Simulation summary

[DFT-PBEsol] Sn2Pb2S3Se (space group #8) (remark: doubtful: the cell and its end members may not have kept one structure): mixing energy relative to Pb4S3Se and Sn4S3Se in the C2/m structure = 3.806 meV per atom
[DFT-r2SCAN] SnPb3S3Se (space group #8) (remark: doubtful: the cell and its end members may not have kept one structure): mixing energy relative to Pb4S3Se and Sn4S3Se in the C2/m structure = 4.028 meV per atom